First-principles data

| Formula | System | Method | Density of states within about 0.2 eV of the Fermi level [states/eV per atom] |
|---|---|---|---|
| TiSeTe | nanosheet | PBE+D3(BJ) | 0.448 |